{"compound": "calcium iridate", "space_group": "R-3, #148", "method": "r²SCAN", "quadrupole coupling size (O) [MHz]": 4.72, "highest NQR line (O) [MHz]": 1.27}
{"compound": "Y2Cu2P3", "space_group": "C2/m", "method": "r²SCAN", "bulk modulus [GPa]": 104}
{"compound": "Sr2InOsO6", "space_group": "P21/c", "method": "HSE06", "theoretical least direct gap [eV]": 2.55}
{"compound": "CaIr2Sb2", "space_group": "P4/nmm", "method": "r²SCAN", "mean Bader basin volume (Ca) [Å³]": 14.2, "mean Bader basin volume (Ir) [Å³]": 24.9, "mean Bader basin volume (Sb) [Å³]": 21.2}
{"compound": "potassium neptunium sulfide K2NpS4", "space_group": "I4/mmm, #139", "method": "r2SCAN+rVV10 shifted to the HSE06 gap", "refractive index at 589 nm (across c)": 1.75, "refractive index at 589 nm (along c)": 2.65}
{"compound": "thallium cobalt scandium chloride TlCoScCl6", "space_group": "C2, #5", "method": "r2SCAN+U+rVV10", "electron density of states mass [m_e]": 16, "effective density of conduction states at 300 K [per cm³]": 1.6e+21, "distance to the next conduction band of its spin [eV]": 0.49, "hole mass [m_e]": 1.6, "hole density of states mass [m_e]": 2.8, "effective density of valence states at 300 K [per cm³]": 1.2e+20}
{"compound": "intermetallic MgPt5Ag2", "space_group": "I4/mmm, #139", "method": "r²SCAN", "reflectance (450 nm) [%]": 62, "reflectance (550 nm) [%]": 65, "reflectance (633 nm) [%]": 68, "reflectance (650 nm) [%]": 68}
{"compound": "intermetallic Ac2Pd2Au", "space_group": "Cmmm, #65", "method": "r²SCAN", "absorption of a small sphere in water (400 to 700 nm) [μm²/μm³]": 21, "absorption of a small sphere in water (700 to 1350 nm) [μm²/μm³]": 7.1}
{"compound": "intermetallic CaIrSn", "space_group": "Pnma, #62", "method": "r²SCAN", "permittivity at 633 nm (ε1)": -6.3, "permittivity at 633 nm (ε2)": 19}
{"compound": "C17H17BrO4", "space_group": "P-1", "method": "HSE06", "theoretical least direct gap [eV]": 4.24, "theoretical band gap with spin-orbit coupling [eV]": 4.22}
{"compound": "intermetallic FePt6Sn", "space_group": "P4/mmm, #123", "method": "r²SCAN", "resistivity times mean free path along worst axis [×10⁻¹⁶ Ω m²]": 21.6}
{"compound": "RbUReO6", "space_group": "Imm2", "method": "HSE06", "sizes of the largest moments within atomic spheres (U) [μB]": 0.93, "sizes of the largest moments within atomic spheres (Re) [μB]": 0.35}
{"compound": "Nb2Pd", "space_group": "Fmmm", "method": "r²SCAN", "permittivity at 633 nm (ε1)": -10, "permittivity at 633 nm (ε2)": 32}
{"compound": "C13H22O5", "space_group": "P-1, #2", "method": "HSE06", "theoretical band gap [eV]": 6.42}
{"compound": "intermetallic SrNi5", "space_group": "P6/mmm, #191", "method": "r²SCAN", "formation energy [eV/atom]": 0.02}
{"compound": "lanthanum yttrium antimonide La3YSb4", "space_group": "Cmmm, #65", "method": "r2SCAN+rVV10", "theoretical band gap [eV]": 0.00}